DFT results

Q: What does transition-state theory on optB88-vdW//r2SCAN+rVV10 give for the reaction Co(CO)3(NO) → O* + C3CoNO3* on TiN(100) (clean surface) (lateral cell area 1.16 nm², under 10 Pa of gas) (remark: r2SCAN+rVV10 missed its lab check on sticking probabilities; its electronic state is in doubt; other bonds change too; the adsorbed molecule has a nearly broken bond)?
A: The Arrhenius activation energy for reaction from the adsorbed state (250 °C) is 0.56 eV and the log10(k/s⁻¹) from the adsorbed state at 250 °C is 8.6.

Task: estimate the transition-state theory on HSE06-D3(BJ)//r2SCAN+rVV10 result for the reaction Hf(NEtMe)4 → HfC12H32N4(H)* (in which the surface's O-H bond parts, with what it took from the surface in brackets; Hf(NEtMe)4 = tetrakis(ethylmethylamido)hafnium) at a full inhibitor layer of ethanol (bound by EtOH + OH* → C2H5O* + H2O; 5.9 per nm²), less one molecule per cell, on OH-terminated amorphous HfO2 (6.7 OH nm⁻²) (lateral cell area 1.19 nm², under 10 Pa of gas) (remark: not checked against measurements; an unconfirmed saddle; crowded by its periodic images; one patch of a glass that a learned potential made; with estimated vibrations).
Answer: Arrhenius activation energy for reaction from the adsorbed state (250 °C) 0.72 eV, log10(k/s⁻¹) from the adsorbed state at 250 °C 5.0 and log10 of the forward rate per site in s⁻¹ at 250 °C, ignoring the reverse reaction -2.1